DFT results

Crystal  System  Theory  Remark  Result
InGaZnO4 in the R3m structure with 11.1% Y occupancy of the Ga positions (dopant density 1.4×10²¹ cm⁻³)  undoped r2SCAN cell shape and volume, crystal with Ga layers distinct from Zn layers, periodically placed neutral dopants  DFT (r2SCAN)  not checked against measurements  average linear lattice expansion if the cell were free to relax 0.605 %; stress-free strain along c 0.587 %; strain ⊥ c expected on cell optimisation 0.614 %; dopant lattice expansion coefficient β = (Δa/a)/N 4.44 Å3; computed strain-only band gap change ΔEg on doping -0.070 eV
GaAs (F-43m) at a substitutional Ca doping level of 3.4×10²⁰ cm⁻³ (Ga-site dopant fraction x = 1.56%)  neutral dopants on a regular lattice, r2SCAN cell of the dopant-free crystal  DFT (r2SCAN)  -  average linear lattice expansion if the cell were free to relax 0.251 %; dopant lattice expansion coefficient β = (Δa/a)/N 7.32 Å3
2H-MoSe2 (P63/mmc) with Cl on 2.08% of the Se sites (6.7×10²⁰ cm⁻³)  bulk layered crystal, periodic array of neutral dopants, at the undoped r2SCAN+rVV10 lattice, site symmetry 3m  r2SCAN+rVV10  not checked against measurements; another form is close in energy, and other methods may prefer it; rough, as the carriers share unlike valleys  average linear lattice expansion if the cell were free to relax -0.106 %; stress-free strain along c -0.164 %; strain ⊥ c expected on cell optimisation -0.076 %; dopant lattice expansion coefficient β = (Δa/a)/N -1.57 Å3; computed strain-only band gap change ΔEg on doping -0.007 eV
2H-MoSe2 (P63/mmc) with W on 4.17% of the Mo sites (6.7×10²⁰ cm⁻³)  bulk layered crystal, periodic array of neutral dopants, at the undoped r2SCAN+rVV10 lattice  r2SCAN+rVV10  not checked against measurements  average linear lattice expansion if the cell were free to relax 0.001 %; stress-free strain along c 0.007 %; strain ⊥ c expected on cell optimisation -0.002 %; dopant lattice expansion coefficient β = (Δa/a)/N 0.02 Å3; computed strain-only band gap change ΔEg on doping 0.000 eV